Simulation summary

Compound  Space group  System  Method  Remark  Surface energy [J/m²]
Pt3Cu  Pmmm  (110) surface, 6.8 Å film  MEAM (force field)  -  1.65
hexagonal Na3Sb  P63/mmc  (0001) surface, 14.2 Å film  MACE-MPA-0+D3(BJ) (machine-learned potential)  -  0.41
ZrFePdSi2  I-4m2  (100) surface, 7.7 Å film  PET-OMat-S (machine-learned potential)  -  1.91
NaMo3Se3  P63/m  (0001) surface, 6.7 Å film  PW91  doubtful: it includes the strain energy of another functional's geometry  0.98
(100) tetragonal diplatinum silicide surface  -  7.9 Å thick film  GGA-PBEsol  -  1.85
(11-20) PbSi9 surface  #160  7.9 Å thick film  r²SCAN  -  1.33
ZrTiO4  I-4m2  (100) surface, 5.8 Å film  MACE-MPA-0 (machine-learned potential)  -  0.62
(001) PdNiGeSi surface  #11  18.0 Å thick film  r²SCAN+rVV10  -  1.62